1. O11 P2 W2 (Pnma, No. 62): HSE06 calculated band gap 3.98 eV
2. GeAsTe (Pnna): HSE06 calculated band gap 1.61 eV
3. Ag1 C1 La1 (C2/m, No. 12): HSE06 calculated band gap 0.00 eV
4. Dy1 K3 Se6 Tb2 (C2/m, No. 12): HSE06 (remark: 4f levels left out) calculated band gap 2.69 eV
5. Pt3 S2 Sb2 (I2₁3, No. 199): r2SCAN calculated band gap 0.00 eV
6. Au1 Cu1 Na2 Te2 (P-6m2, No. 187): r2SCAN+rVV10 calculated band gap 0.00 eV
7. Cs1 Pu1 S2 (R-3m, No. 166): HSE06 calculated band gap 1.54 eV
8. Ag1 Al3 As2 Se2 (P-4m2, No. 115): HSE06 calculated band gap 2.07 eV
9. Cm3AsS2 (Immm): HSE06 calculated band gap 0.00 eV
10. Ce1 Cs2 F12 Pd3 (R-3m, No. 166): HSE06 calculated band gap 3.11 eV
11. Ir1 Mn2 S6 (P-1, No. 2): HSE06 calculated band gap 0.71 eV
12. C₁₇H₁₄N₄OS (P-1, No. 2): HSE06 calculated band gap 3.46 eV